Q: What does revPBE give for anatase hafnium oxide (remark: doubtful: it includes the strain energy of another functional's geometry)?
A: The energy relative to the fluorite structure is -133.5 meV/atom.